Simulation summary

| Crystal | Space group | Functional | Highest polar longitudinal frequency [cm-1] |
|---|---|---|---|
| orthorhombic Na3VOS3 | Pnma | r²SCAN | 918 |
| triclinic C16H8Cl2N6NiO4 | P-1 | r2SCAN+rVV10 and HSE06 | 3446 |